First-principles data

Task: estimate the HSEsol result for Cs2CdF4 (I4/mmm) (on the lattice of Cs2MnF4).
Answer: Voigt–Reuss–Hill shear modulus 16.81 GPa, VRH Young's modulus 46.09 GPa, C11 115.6 GPa, C12 39.59 GPa, C13 35.70 GPa and C33 87.69 GPa